r2SCAN run on La3Sb5O12 (I-43m) finished: E_form = -2.37 eV/atom
r2SCAN run on orthorhombic ordered TiGe1.5Si0.5 (Pmma) finished: E_form = -0.43 eV/atom
r2SCAN run on HfZn5 (Cmmm) finished: E_form = -0.14 eV/atom
r2SCAN run on Fe5Ir3 (Cmmm) finished: E_form = -0.17 eV/atom
r2SCAN run on Mn2FeGe3 (Cmmm) finished: E_form = -0.08 eV/atom
r2SCAN run on Sr5Ga6O14 (P21/c) finished: E_form = -2.56 eV/atom
r2SCAN run on ReB2-type manganese diboride, no spin finished: E_form = -0.23 eV/atom [measured: MnB2 (hexagonal, P6/mmm): formation enthalpy = -94.1 kJ/mol (298.15 K)]
r2SCAN run on monoclinic Sc2FeSi2 (C2/m) finished: E_form = -0.72 eV/atom
r2SCAN run on HfFe2Si2 (Pbcm) finished: E_form = -0.54 eV/atom
r2SCAN run on tetragonal AgCuInGaTe4 (I-4) finished: E_form = -0.35 eV/atom
r2SCAN run on tetragonal Mg2Ir5AlB2 (P4/mbm) finished: E_form = -0.67 eV/atom
r2SCAN run on cubic NiAlGe (F-43m) finished: E_form = -0.42 eV/atom
r2SCAN run on monoclinic Y2Fe2C3 (C2/m) finished: E_form = -0.23 eV/atom
r2SCAN run on tetragonal YZr4N4 (I4/m) finished: E_form = -1.74 eV/atom
r2SCAN run on ZrFe6Ge6 (P6/mmm) finished: E_form = -0.21 eV/atom
r2SCAN run on trigonal GaGeO3 (P-31m) finished: E_form = -1.82 eV/atom